Calculated properties

When Bi/Ta co-substituted rutile TiO$_2$ (1 Bi and 1 Ta per 8 f.u., each replacing one Ti) (most stable of the configurations tested, unstressed, monoclinic Cm, axes as in ideal rutile with a ≤ b) is calculated with DFT-PBEsol (remark: not checked against measurements; undoped rutile TiO2 comes out much too soft; includes local shifts around the defects), the mean polar displacement of Ti along a is 0.089 Å, the mean polar displacement of Ti along b is 0.089 Å and the mean polar displacement of Ti along c is 0.035 Å.

We ran r2SCAN with HSE06 band edges on Cu on Hf's site in monoclinic HfO2 [P21/c] (remark: a further charge may be stable; this method missed its lab check) and found that its lowest stable charge is -3 e.

We ran RPBE//r2SCAN+rVV10 on the reaction O-H* + Ti(NMe2)4 → O-Ti(NMe2)3* + HNMe2 (first ligand exchange) on amorphous InGaZnO$_4$ with 6.9 OH/nm² (surface supercell of 1.16 nm²) (remark: r2SCAN+rVV10 missed its lab check on barriers; a barrierless path may exist; one patch of a glass that a learned potential made; other bonds change too) and found that its activation barrier (from the start of the path) is 0.03 eV, its transition-state energy (relative to the separated reactants) is 0.44 eV, its reverse barrier (from the adsorbed products) is 0.53 eV and its overall barrier (largest rise from any state to a later one, desorption included) is 0.44 eV.

We ran DFT-r2SCAN on GaN:Zn (P6₃mc) with [Zn] = 6.1×10²⁰ cm⁻³ (1.39% of Ga sites) (periodic dopants in charge state q = 0, undoped lattice parameters from r2SCAN, w/o SOC) (remark: not checked against measurements) and found that its calculated band gap of the undoped host is 2.326 eV.

When the reaction [C4H10O2Si]H* + Ru(EtCp)2 → [C4H10O2Si]Ru(EtCp)* + EtCpH (Ru(EtCp)2 = bis(ethylcyclopentadienyl)ruthenium) at a full inhibitor layer of butyltrihydroxysilane (bound by Si(nBu)(OH)3 + H* → SiC4H11O2* + H2O; 2.8 per nm²) on amorphous SiO$_2$ with 4.1 OH/nm² (in-plane cell area 1.45 nm², pressure of the gas 10 Pa) is calculated with transition-state theory on r2SCAN+rVV10 (remark: not checked against measurements; one patch of a glass that a learned potential made; the slab has a lower form; with estimated vibrations), the log10 of the net rate per site in s⁻¹, ignoring competing reactions (150 °C) is -19.9, the log10 of the net rate per site in s⁻¹, ignoring competing reactions (250 °C) is -16.0 and the log10 of the net rate per site in s⁻¹, ignoring competing reactions (350 °C) is -13.4.

When the reaction GaMe3 → GaMe2* + Me* (dissociative adsorption) on bare Si(100), with buckled dimers (p(2×2)) (simulation cell of area 1.18 nm²) is calculated with r2SCAN+rVV10 (remark: not checked against measurements), the adsorption energy before reaction (negative if bound) is -0.55 eV and the reaction energy (from the separated reactants to the product) is -2.95 eV.

We ran r2SCAN+rVV10 on the reaction F* + RuO4 → RuO4F* (bound by one of its O in the place of that F) on amorphous Si$_3$N$_4$ surface with 4.3 F atoms and 4.3 NH groups per nm² (supercell area of 1.16 nm²) (remark: not checked against measurements; its edge-sharing tetrahedra may be unusually reactive; one patch of a glass that a learned potential made; the slab has a lower form) and found that its reaction energy (from the separated reactants to the adsorbed products) is 0.79 eV.

When the reaction SiFI* → SiF* + I* on Ni/Si-terminated NiSi(010) (axes b < a < c) is calculated with RPBE//rev-vdW-DF2, the activation barrier from the adsorbed reactant is 0.26 eV.